DFT results

r2SCAN on r2SCAN+rVV10 geometries predicts that a surface Ir atom (bonded to H and 9 Ir; 0.1 Å above the adsorbate-free surface's top heavy atom) beside intact adsorbed AlHMe2 on bare Ir(111) (coverage 0.98 per nm²) (remark: at best metastable, as a reacted form is lower) has a Bader charge of Ir (ground state) of 0.00 e and a Bader charge of Ir (with the core hole, counting its charge) of -0.15 e.